Computed values

Q: What does HSE06 on r²SCAN+rVV10 geometries give for polar orthorhombic (Pca21) Hf0.5Zr0.5O2 with Sc on 12.5% of the cation sites and compensating vacancies on 3.12% of the O sites ((001) film, 0% biaxial strain, Hf14Zr14Sc4O62 SQS cell, homogeneous polarization switching via Pbcm with O crossing the cation planes) (remark: not checked against measurements)?
A: The switching barrier Eb is 204.9 meV per formula unit.

Task: estimate the transition-state theory on RPBE with PBEsol's prefactor result for an adsorbed Cu monomer at a type-B step (triangular microfacet) on Ti(0001) (remark: the same calculation in r2SCAN+rVV10 missed its lab check on barriers).
Answer: edge-diffusion jump rate per path along the base of the step at 25 °C 1.1e+08 s⁻¹, edge-diffusion jump rate per path along the base of the step at 100 °C 7.4e+08 s⁻¹, edge-diffusion jump rate per path along the base of the step at 250 °C 6.9e+09 s⁻¹ and edge-diffusion jump rate per path along the base of the step at 400 °C 2.4e+10 s⁻¹

Q: What does LAK on r²SCAN geometries give for an In atom (bonded to 5 O; 3.23 Å from the defect) at an O vacancy holding one H (charge +1; as H on metal; the missing O was bonded to 4 In; nearest metals In at 2.0 Å, In at 2.3 Å, In at 2.5 Å, In at 2.9 Å and Zn at 3.4 Å) in amorphous In-Zn-O with In:Zn = 5:1 (remark: such values missed their lab check, which had only other elements; a learned potential made the glass)?
A: The QCC C_Q for In-115 is 174 MHz.

Task: estimate the DFT-PBEsol result for Co substituting for Cu at the Σ5 (310)[001] symmetric tilt grain boundary in fcc Cu (one Co atom per 0.20 nm² of boundary, pulled along its normal at 0 K with the lateral lattice held, 40-site bicrystal 3.6 Å across at its narrowest with boundaries 12 Å apart, strain counted from the clean bicrystal's length, tension positive) (remark: not fully relaxed).
Answer: σn at ε = 20.25% 14.4 GPa and σn at ε = 21% 13.9 GPa

Q: What does HISS give for self-trapped holes (a peroxide at charge +2) in amorphous In-Ga-Zn oxide (In:Ga:Zn = 1:1:2) (remark: a learned potential made the glass; not checked against measurements, and a related check on crystals missed)?
A: The standard deviation σ of the height of the (+2/0) defect transition level above the valence band edge, over sites at the VB top is 0.15 eV.

Task: estimate the transition-state theory on rev-vdW-DF2//r²SCAN+rVV10 result for the reaction O-GeH3* + NH3 → O-GeH2(NH2)* + H2 (co-reactant's ligand exchange; following O-H* + Ge2H6 → O-GeH3* + GeH4; the grafted Ge is bonded to one O of the surface; GeH3 = germyl) on α-cristobalite SiO2(101) with 4.9 single silanols per nm² (1.63 nm² cell) (remark: r2SCAN+rVV10 missed its lab check on barriers).
Answer: log10 of the number of barrier crossings per second per free site from the gas at 1 Torr and 100 °C -12.9, log10 of the number of barrier crossings per second per free site from the gas at 1 Torr and 200 °C -10.1, log10 of the number of barrier crossings per second per free site from the gas at 1 Torr and 300 °C -8.2, log10 of the number of barrier crossings per second per free site from the gas at 1 Torr and 400 °C -6.9, base-10 log of the elementary-step rate constant, in s⁻¹, from the adsorbed initial state at 100 °C -11.6 and base-10 log of the elementary-step rate constant, in s⁻¹, from the adsorbed initial state at 200 °C -7.0

Q: What does PBEsol on r²SCAN+rVV10 geometries give for an orthorhombic (Pca2_1) ZrO2(001) ferroelectric capacitor with W(110) electrodes at zero bias (8 cation planes thick, bcc W strained to fit the film, abrupt single-domain model, polarization counted from cubic fluorite, with 1/2 H added for each outermost cation at its top interface, polarized toward the top interface) (remark: not checked against measurements)?
A: The top-interface n-type SBH change from its stoichiometric value is -0.18 eV.

Task: estimate the BEEF-vdW on rev-vdW-DF2 geometries result for an ordered monolayer of the thiol C11H24OS (R-SH → RS* + ½ H2, R = 11-hydroxyundecyl) on bare Au(111) (3.92 molecules per nm², 2 per cell) (remark: this kind of calculation missed its lab check; without the metal adatoms that real thiolates bind; such changes were mostly too negative; without the herringbone reconstruction).
Answer: ΔΦ -0.97 eV